compound; space group; method; main EELS peak energy (TDDFT) [eV]
BaCrS3; P63/mmc; time-dependent r2SCAN; 23.8
Tc2Os7C; P-6m2; time-dependent r2SCAN; 31.0
RhRu2; Cmcm; time-dependent LDA; 30.7
HfIr6Ga; Fm-3m; time-dependent LDA; 29.5